Computed values

BaCaCuBiO5 (P4mm, tetragonal), point defect K_Ca, 1/4 substitution by GAM -> density of states N(E) averaged over approximately EF ± 0.4 eV 0.235 states/eV per atom, spin polarization near EF -6.68 %, largest single-site spin moment (m_max) 0.069 μ_B